{"formula": "Ti3AsSe3", "sg": "P63/m", "xc": "PBEsol", "formation energy [eV/atom]": -1.18}